Calculated properties

[RPBE ΔSCF on r²SCAN+rVV10 geometries] clean NiSi(010) surface (indexed in Pnma with b as the shortest axis), C atom (bonded to H and 2 C, and to Ni of the surface; one of 2 alike) of intact adsorbed CoCp(CO)2, adsorbed at an areal density of 0.89/nm² (remark: not checked against measurements; the thin slab distorts; the surface is metastable, as it has a lower form; partly dissociated, with a bond stretched by over 18%; a bond of the surface opens): core-level C 1s binding-energy shift (relative to C bonded to H, 2 C and Co in gaseous CoCp(CO)2, after adding the adsorbate-free surface's work function) = -2.42 eV
[PBEsol on rescaled r²SCAN geometries] cubic Al (No. 225), brittle cleavage along a (111) sheet of Hf solutes occupying Al lattice sites, 3.63 Hf atoms/nm² (1 per 4 primitive surface cells), charge-neutral supercell, cleaved between atomic layers 2.30 Å apart (remark: not checked against measurements): change in the rigid work of separation per Hf atom (from the pure crystal's) = 0.54 eV, peak traction (in rigid separation, estimated at r2SCAN's peak opening) = 14.3 GPa, relative change in the peak traction (from the pure crystal's, estimated at r2SCAN's peak opening) = 17.8 %
[HISS] V_O–NH complex near the a-SiO2/a-InGaZnO4 interface (model 2), distance from interface 2 into the amorphous SiO2: 5.7 Å (remark: one site in one model; not checked against measurements): binding energy (positive if bound) relative to a free NH radical (charge 0 before and after) = 7.21 eV, binding energy (positive if bound) relative to a free NH radical (Fermi level at the VBM of amorphous InGaZnO4) = 1.06 eV, binding energy (positive if bound) relative to a free NH radical (Fermi level at mid-gap of amorphous InGaZnO4) = 4.61 eV, binding energy (positive if bound) relative to a free NH radical (Fermi level at the CBM of amorphous InGaZnO4) = 7.21 eV
[DFT (r2SCAN)] amorphous InGaZnO4, 24 In atoms, melt-quench model no. 2, without defects (remark: not checked against measurements; a learned potential made the glass): standard deviation over atoms of the initial-state In 1s shift = 0.22 eV, lowest initial-state In 1s binding-energy shift (relative to their mean) = -0.35 eV, highest initial-state In 1s binding-energy shift (relative to their mean) = 0.47 eV